Calculated properties

Formula  Symmetry  System  Method  Remark  Step dipole moment per period (positive if it lowers the work function) [D]
cubic TiN  Fm-3m  open-type step running in the [11-2] direction on the (111) facet with nitrogen termination, unreconstructed, one layer high, from the vicinal (7 11 9) surface with terraces 13.4 Å wide, second lowest-energy edge termination in PBEsol at midway chemical potentials, whose least coordinated atom is N with 2 neighbours, stoichiometric  r2SCAN+rVV10 on rescaled PBEsol geometries  such dipoles came out smaller than the few measured ones  0.836